Simulation summary

When an isolated neutral Mn–Ba atom pair (lowest electronic state found, relative to the separate atoms) is calculated with scalar-relativistic MP2 (remark: not checked against measurements; far from CCSD(T), as second order isn't enough), the interaction energy (1.4 Å apart) is 23.27 eV and the interaction energy (1.6 Å apart) is 7.784 eV.

We ran r2SCAN on r2SCAN+rVV10 geometries on 2H-WSe2 (P63/mmc) with Ta on 2% of the W sites (3.2×10²⁰ cm⁻³) (bulk layered crystal, periodic array of neutral dopants, at the undoped r2SCAN+rVV10 lattice, no spin-orbit coupling) (remark: not checked against measurements) and found that its Fermi level below the valence band edge (undoped host with as many holes in rigid bands) is 0.200 eV and its density of states at the Fermi level (undoped host with as many holes in rigid bands) is 2.5e+21 per eV per cm³.

We ran r²SCAN on Mg at the Σ3 (112)[1-10] symmetric tilt grain boundary in fcc Cu (one solute atom per 0.63 nm²) (remark: not checked against measurements) and found that its free-surface segregation energy from a substitutional site in bulk Cu (negative if bound) (solute at its most stable site on either fracture surface) is -0.76 eV.

We ran ωB97M-V//ωB97X-D3(BJ) on gaseous RuCl(CO) (name: carbonylchlororuthenium) (remark: a ground state's spin is unsure) and found that its Ru 4d share of the orbital emptied by vertical ionization is 45 %, its Cl 3p share of the orbital emptied by vertical ionization is 43 %, its O 2p share of the orbital emptied by vertical ionization is 5 %, its C 2p share of the orbital emptied by vertical ionization is 5 % and its root-mean-square radius of the orbital emptied by vertical ionization is 1.9 Å.

We ran HSE06-D3(BJ)//r2SCAN+rVV10 on a neutral Bi atom on Si's site in Si(001)-(2×1):Cl (2.36 nm² cell) (remark: r2SCAN+rVV10 missed its lab check; its electronic state is in doubt) and found that its segregation energy from the ninth atomic layer to the sixth atomic layer (negative if favourable) is 0.02 eV and its segregation energy from the ninth atomic layer to the top atomic layer, with that site's Cl gone to the gas as ½ Cl2 (negative if favourable) is -0.09 eV.

We ran optB86b-vdW on a parallel bilayer of PtSe2 on ZrS2 in AbC AbC stacking (sites lettered from the bottom, anions in capitals, strained to a common lattice) (remark: not checked against measurements) and found that its valence band maximum relative to the vacuum above is -5.744 eV and its conduction band minimum relative to the vacuum above is -5.396 eV.

When HgCa<sub>2</sub> (space group Pnma, #62) (r2SCAN structure, axes b < a < c) is calculated with HSE, the product ρλ of resistivity and mean free path (constant mean free path, along a) is 26.8 ×10⁻¹⁶ Ω m², the product ρλ of resistivity and mean free path (constant mean free path, along b) is 14.3 ×10⁻¹⁶ Ω m², the product ρλ of resistivity and mean free path (constant mean free path, along c) is 30.6 ×10⁻¹⁶ Ω m² and the product ρλ of resistivity and mean free path (constant mean free path, from the conductivity's mean over directions) is 21.4 ×10⁻¹⁶ Ω m².

When the gas-phase reaction Co(iPr-amd)2 → Co(iPr-amd)(CH3) + CH3CH(CH3)NCNCH(CH3)CH3 (iPr-amd: N,N'-diisopropylacetamidinate) is calculated with transition-state theory on ωB97M(2)//PBE0-D3(BJ) with Lindemann falloff (remark: the same calculation in ωB97M-V missed its lab check on main-group rates; the saddle lies below the separated products; a bond opens before this saddle, over an unknown barrier), the log10 of an upper bound on the rate constant in s⁻¹ (300 °C, in 100 Pa of N2) is -8.1.